Computed values

LiO3Ta [R3c, No. 161], LiNbO3-type, equibiaxial tensile strain in the (0001) plane, relaxed along the plane normal
functional: r2SCAN
remark: past the first instability in r2SCAN
mean in-plane true stress (at 8% biaxial strain): 12.7 GPa
mean in-plane true stress (at 10% biaxial strain): 13.2 GPa

CdTe [F-43m, No. 216], under equibiaxial tensile strain in the (110) plane, relaxed along the normal
functional: PBEsol
mean in-plane true stress (at 0.8% biaxial strain): 0.53 GPa
mean in-plane true stress (at 2% biaxial strain): 1.31 GPa
mean in-plane true stress (at 4% biaxial strain): 2.58 GPa
mean in-plane true stress (at 6% biaxial strain): 3.73 GPa
mean in-plane true stress (at 8% biaxial strain): 4.74 GPa
mean in-plane true stress (at 10% biaxial strain): 5.56 GPa

Al3Sc [Pm-3m, No. 221], L1_2 structure, equibiaxial tension in the (100) plane with equal in-plane strains, free along the normal
functional: PBEsol
remark: past the first instability in r2SCAN
mean in-plane true stress (at 9% biaxial strain): 11.3 GPa
mean in-plane true stress (at 9.6% biaxial strain): 11.4 GPa
mean in-plane true stress (at 10% biaxial strain): 11.4 GPa
mean in-plane true stress (at 10.2% biaxial strain): 11.3 GPa
mean in-plane true stress (at 10.5% biaxial strain): 10.8 GPa
mean in-plane true stress (at 11% biaxial strain): 9.12 GPa

TaAl3 [I4/mmm], D022 structure, in biaxial tension in (100), equal strains in the plane, free along its normal
functional: RPBE
mean in-plane true stress (at 0.8% biaxial strain): 2.03 GPa
mean in-plane true stress (at 2% biaxial strain): 4.79 GPa
mean in-plane true stress (at 4% biaxial strain): 8.63 GPa
mean in-plane true stress (at 6% biaxial strain): 11.5 GPa
mean in-plane true stress (at 8% biaxial strain): 13.4 GPa

CSi [F-43m, No. 216], under equibiaxial tensile strain in the (100) plane, relaxed along the normal
functional: RPBE
mean in-plane true stress (at 0.8% biaxial strain): 3.26 GPa
mean in-plane true stress (at 2% biaxial strain): 7.83 GPa
mean in-plane true stress (at 4% biaxial strain): 14.7 GPa
mean in-plane true stress (at 6% biaxial strain): 20.6 GPa
mean in-plane true stress (at 8% biaxial strain): 25.9 GPa
mean in-plane true stress (at 10% biaxial strain): 30.5 GPa